Computed values

When monoclinic B5P3As2 (C2) is calculated with PBEsol, the harmonic average of the effective mass of holes over crystal directions is 0.266 mₑ.